crystal  space group  system  theory  remark  result
trigonal divanadium nitride  No. 162  C at an interstitial site (Cᵢ), p(CH₄) = p(H₂) = 1 bar, assuming no compound formation  RPBE on rescaled r²SCAN geometries  not checked against measurements; the lowest interstitial has a host atom off its site, which may take a high barrier to reach; in the undisturbed crystal it would dissolve less, bind to vacancies more strongly and perhaps move faster  log10 of the carbon solubility (atoms per host atom) at 100 °C -9.2; log10 of the carbon solubility (atoms per host atom) at 400 °C -2.8
orthorhombic titanium disilicide  No. 63  C at an interstitial site (Cᵢ), p(CH₄) = p(H₂) = 1 bar, assuming no compound formation  PBEsol on rescaled r²SCAN geometries  not checked against measurements  log10 of the carbon solubility (atoms per host atom) at 100 °C -40.9; log10 of the carbon solubility (atoms per host atom) at 400 °C -20.6; log10 of the carbon solubility (atoms per host atom) at 800 °C -10.9